| Formula | Space group | System | Method | Remark | Result |
|---|---|---|---|---|---|
| FeReP(010) surface | Pnma | 5.6-Å-thick slab | PET-OMat-S (machine-learned potential) | - | surface energy 2.62 J m⁻² |
| Rb2TaF2Br4 | C2/m | Se substituting for Br (site 2 of 2), 1 in 16 | r2SCAN | - | substitution energy 0.29 eV |
| Ga₂Hf(100) surface | Cmmm | 3.9-Å-thick slab | PET-OMat-S (machine-learned potential) | - | surface energy 1.46 J m⁻² |
| Cs4RuO4 | I4/m | (001) surface, 8.8 Å film | PBEsol | not the ground state | valence band maximum below the vacuum level 2.07 eV |
| D03 Fe₃Si | - | Cu(Si) center, dopant: Cu, 12.5% | PBEsol | - | unit-cell parameter a 5.539 Å; avg. dopant–NN distance (8 neighbors) 2.433 Å; ΔV/V (per-atom volumes) 0.560 % |
| InTl₃Cu₄Te₈ | C2 | - | PBEsol | - | formation energy -0.11 eV atom⁻¹ |
| TlBO₃ | R3̄c | - | r2SCAN | - | mh* (harmonic average over directions) 1.383 m0 |
| Sc₅GeTe₅(100) surface | C2/m | 12.1-Å-thick slab | SG4 | doubtful: it includes the strain energy of another functional's geometry | surface energy 1.03 J m⁻² |
| Ta₃TiO₆ | R3̄ | Cl(O) center (4-fold site), 1 out of 24 | r2SCAN | - | substitution energy 3.96 eV |
| Cs₄TeHI(100) surface | I4mm | 5.6-Å-thick slab | PBEsol | - | valence band maximum below the vacuum level 2.90 eV |
| Pt₃VS₄Se₄ | Pm | - | HSE06+D3 | - | atomic volume 19.6 A^3/atom |
| Ta2Mn3Ge | P63/mmc | - | PBEsol+DMFT | - | maximum PM-phase persistent d-shell moment 1.146 μ_B; largest instantaneous d-shell magnetic moment 2.261 μ_B |